amorphous Si3N4 with 4.3 NH2 and 4.3 NH per nm², reaction N-H* + Hf(NMe2)4 → N-Hf(NMe2)3* + HNMe2 (Hf(NMe2)4 = tetrakis(dimethylamido)hafnium) at a full inhibitor layer of CF3COOH (bound by CF3COOH + NH2* → C2O2F3* + NH3; 3.4 per nm²), less one molecule per cell,, 1.16 nm² cell, gas at 10 Pa by transition-state theory on ωB97M-V//r2SCAN+rVV10 (remark: not checked against measurements; its edge-sharing tetrahedra may be unusually reactive; one patch of a glass that a learned potential made; the slab has a lower form; with estimated vibrations) => Arrhenius activation energy of the reaction from the adsorbed state (250 °C) 0.65 eV, log10 of the rate constant of the reaction from the adsorbed state in s⁻¹ (250 °C) 3.1, log10 of the reverse rate constant in s⁻¹ (250 °C) 11.5, log10 of the reaction probability per collision (250 °C) -8.9
a-SiO<sub>2</sub> with an OH site density of 4.1 sites/nm², reaction O-H* + Ru(tmm)(CO)3 → O-Ru(CO)3(tmm·H)* (Ru(tmm)(CO)3 = tricarbonyl(trimethylenemethane)ruthenium), surface cell area 1.45 nm², p = 10 Pa by transition-state theory on rev-vdW-DF2//r2SCAN+rVV10 (remark: this method missed its lab check on sticking probabilities; one patch of a glass that a learned potential made; the reference surface relaxed to a lower form; the slab has a lower form) => Arrhenius activation energy of the reaction from the adsorbed state (250 °C) 0.85 eV, log10 of the rate constant of the reaction from the adsorbed state in s⁻¹ (250 °C) 3.8, log10 of the reverse rate constant in s⁻¹ (250 °C) 2.4, log10 of the forward rate per site in s⁻¹, ignoring the reverse reaction (250 °C) -3.7